{"compound": "NbTaHfSrO8", "space_group": "Cm", "method": "DFT-PBE", "remark": "doubtful", "direction-averaged hole mass m_h (harmonic mean) [mₑ]": 3.659}